bare Mo(110) surface, ordered monolayer of the sulfonic acid C4H10O3S (R-SO3H → RSO3* + ½ H2, R = butyl), Γ = 3.58 molecules nm⁻², 1/cell
functional: rev-vdW-DF2
remark: this kind of calculation missed its lab check
monolayer height, measured from the uncoated surface's highest atom to the molecules' highest atom with H omitted: 6.1 angstrom

bare Ru(0001) surface, ordered monolayer of the thiol C10H5F17S (R-SH → RS* + ½ H2, R = 1H,1H,2H,2H-perfluorodecyl), Γ = 2.27 molecules nm⁻², 1/cell
functional: rev-vdW-DF2
remark: this kind of calculation missed its lab check
monolayer height, measured from the uncoated surface's highest atom to the molecules' highest atom with H omitted: 10.7 angstrom

bare Co(0001), ordered monolayer of the phosphonic acid C4H11O3P (R-PO(OH)2 → RPO3H* + ½ H2, R = butyl), 3.17 molecules per nm², 1 per cell
functional: rev-vdW-DF2
remark: this kind of calculation missed its lab check
monolayer height, measured from the uncoated surface's highest atom to the molecules' highest atom with H omitted: 5.3 angstrom

bare Cu(111) surface, ordered monolayer of the phosphonic acid C6H2F5O3P (R-PO(OH)2 → RPO3H* + ½ H2, R = pentafluorophenyl), Γ = 3.04 molecules nm⁻², 1/cell
functional: rev-vdW-DF2
remark: this kind of calculation missed its lab check
monolayer height, measured from the uncoated surface's highest atom to the molecules' highest atom with H omitted: 7.3 angstrom